- cubic perovskite CrSrO3, (210)-oriented surface: r2SCAN meta-GGA workfunction 4.0 eV
- BiGa2Sb [I-42d, #122]: rev-vdW-DF2 volume 31 Å³ per atom
- β-NiC2O4: r2SCAN+U energy of the lowest non-altermagnetic order relative to the lowest altermagnetic order -10.0 meV per magnetic atom
- hexagonal Y2O2S [P-3m1], (0001) surface: r2SCAN meta-GGA E_surf 1.1 J m⁻²
- KCl5 [P-1, #2]: rev-vdW-DF2 volume 28 Å³ per atom
- V3Zn [Cmmm]: r2SCAN meta-GGA E_f 0.0 eV per atom
- orthorhombic SiS2, (130)-oriented surface: r2SCAN+rVV10 E_surf 0.1 J m⁻²
- HfV3O9 [C2]: r2SCAN+U shear modulus G 39 GPa, modulus of elasticity in tension 100 GPa